Calculations on Cs$_{2}$ZrAsF$_{3}$ (P3m1, #156) with r²SCAN yield a volume of 28 Å³/atom.
Calculations on L12 LuAl$_{3}$ with r²SCAN yield a volume of 18 Å³/atom.
With r²SCAN, we obtain for GaAlI$_{2}$Cl$_{2}$ (Fmm2, #42) a volume of 37 Å³/atom.
Calculations on LiLa3I4 (P3m1) with r²SCAN+rVV10 yield a volume of 31 Å³/atom.
Calculations on Li$_{4}$SrSb$_{2}$ (R$\bar{3}$m, #166) with r²SCAN yield a volume of 23 Å³/atom.
With r²SCAN, we obtain for SrLa$_{3}$Cd$_{2}$ (P4/mmm, #123) a volume of 33 Å³/atom.
Calculations on Fe3PdPt2 (Cmmm) with r²SCAN+rVV10 yield a volume of 14 Å³/atom.
Calculations on CsIF (I4/mmm, #139) with r²SCAN yield a volume of 34 Å³/atom.
With LDA, we obtain for Zr4TiTe4 (I4/m) a volume of 23 Å³/atom.
Calculations on Sc$_{7}$P$_{3}$ (P6$_{3}$mc, #186) with r²SCAN yield a volume of 20 Å³/atom.
Calculations on Ir$_{3}$AgZn$_{2}$Al$_{2}$ (P4/mmm, #123) (spin-unpolarized) with r²SCAN yield a volume of 14 Å³/atom.
With GGA-PBEsol, we obtain for Ti2W3Tc (P4/mmm) a volume of 15 Å³/atom.